According to DFT-PBEsol, Al$_4$Ir$_3$Co$_2$ (Pmmm) (lattice parameters set to Co$_2$Cu$_3$Al$_4$ values) has a net magnetization of 0.36 Bohr magnetons per atom.